First-principles data

Calculations on hexagonal PdCo₅ (space group P6̄m2, hexagonal) (+1.2% (112̄0) biaxial strain) with PBE yield a magnetization M of 1.45 μ_B/atom.

Calculations on a sheet of SnCdSSe (+0.8% in-plane biaxial strain) with PET-OMat-S (machine-learned potential) yield a total energy per atom referenced to zero strain of 0.429 meV per atom and an average in-plane stress (tensile positive) of 0.175 N/m.

Calculations on monoclinic InGa₅N₆ (space group Cm, monoclinic) with HSE06@PBE yield a calculated minimum direct band gap of 2.483 eV.

With PET-MAD-S 1.6 (machine-learned potential), we obtain for Ta7Nb (space group Im-3m) a longitudinal sound velocity vl (polycrystalline) of 3.345 km s⁻¹, a polycrystalline transverse sound velocity of 1.429 km s⁻¹ and an elastic-constant Debye temperature TD of 182.9 K.

With revTPSS, we obtain for tetragonal Cd₅SeTe₄ (space group I4/mmm, tetragonal) (under an applied pressure of 4 GPa) a N(E) within ~0.2 eV of EF of 0.376 states/eV per atom.

With PET-OMat-S (machine-learned potential), we obtain for FeI3O9 (space group P63) (remark: not the ground state) a V/N of 15.7 Å³ per atom.

With PBE, we obtain for rock-salt sodium fluoride (space group Fm3̄m, cubic) (+2% (111) biaxial strain) a lowest ω_opt(Γ) (< 0 if imaginary) of 211.1 cm^-1, a mean clamped-ion dielectric constant of 1.847, a directionally averaged long-wavelength refractive index of 1.359 and a ne − no of -0.004. In experiments on unstrained NaF (Fm-3m), the electronic permittivity is 1.7 (table mostly at 300 K). In experiments on unstrained NaF (villiaumite, Fm-3m), the refractive index is 1.327 (at 589 nm).

Calculations on trigonal magnesium phosphide (space group P3̄m1, trigonal) with PBE+D3 yield an average electron effective mass of 0.34 m_0.

Calculations on spinel iron indium sulfide (in the ferromagnetic phase) with LDA yield a N(E) within ~0.4 eV of EF of 0.376 states/eV per atom, a degree of spin polarisation around EF of -93.88 % and a largest local magnetic moment (spin contribution) of 3.340 μ_B.

With GFN1-xTB (tight binding), we obtain for tetragonal GeSi₂ (space group I4̄m2, tetragonal) (ε_[001] = -2%, uniaxial) a V/N of 22.6 Å³ per atom.

Calculations on AuCu3-type ScIn₃ with r²SCAN yield a lattice parameter a of 4.497 Å, a volumetric mass density of 7.109 g/cm^3, a mean NN distance of 3.180 Å, a minimum distance from In to its nearest neighbors of 3.180 Å and a longest In bond length in the first coordination shell of 3.180 Å. In the lab, ScIn3 (Pm-3m) shows a = 4.477 Å (Cu3Au type).

Calculations on inverse spinel MgGa2O4 (space group Imma) (-2.4% uniaxial strain along [010]) with r²SCAN yield an average electron effective mass of 0.28 m_0.

With HSE03, we obtain for CuPt-ordered GaAlAs₂ a calculated minimum direct band gap of 1.701 eV.

With PET-MAD-S 1.6+D3(BJ) (machine-learned potential), we obtain for hexagonal indium monotelluride (space group P6₃/mmc, hexagonal) (-3.6% (0001) biaxial strain) (remark: without LO-TO splitting) a highest-frequency Γ mode without LO–TO splitting of 220 cm^-1.

With HSEsol, we obtain for trigonal In₂GaAsSb₂ (space group P3m1, trigonal) a calculated band gap of 0.00 eV.

Calculations on SnSiO4 (space group Cmmm) (-0.75% biaxial strain in the (001) plane) with PBEsol (remark: without LO-TO splitting) yield a highest-frequency Γ mode without LO–TO splitting of 842 cm^-1.

Calculations on CuTaO3 (space group R-3c) with r²SCAN (remark: doubtful) yield a mh* (harmonic average over directions) of 2.685 m_0.

Calculations on monoclinic TiTa₄VC₄ (space group C2/m, monoclinic) (+1% (001) biaxial strain) with PBEsol yield a longest Ti bond length in the first coordination shell of 2.182 Å and an out-of-plane strain normal to (001) of -0.591 %.

Calculations on orthorhombic MgSc₂SnO₆ (space group Imm2, orthorhombic) with PBEsol yield a mh* (harmonic average over directions) of 1.169 m_0.

Calculations on matlockite-type BaFBr (space group P4/nmm, tetragonal) with optB88-vdW (remark: without LO-TO splitting) yield a highest-frequency Γ mode without LO–TO splitting of 263 cm^-1.

Calculations on hexagonal Al₂SeS (space group P6̄m2, hexagonal) (-0.8% (0001) biaxial strain) with PET-OMat-S+D3(BJ) (machine-learned potential) yield a V/N of 22.6 Å³ per atom.

With GFN1-xTB (tight binding), we obtain for Ga7AlP8 (space group P3m1) (-3% biaxial strain in the (0001) plane) a total energy per atom referenced to zero strain of 21.15 meV per atom and a mean in-plane stress (negative in compression) of -5.322 GPa.

With HSE06@PBE, we obtain for trigonal Cd₃ZnSe₄ (space group P3m1, trigonal) (-0.75% (0001) biaxial strain) a calculated band gap of 1.49 eV.

With PBEsol, we obtain for orthorhombic CuMnAs (space group Pmm2, orthorhombic) (+1% (001) biaxial strain) a magnetization M of 0.97 μ_B/atom.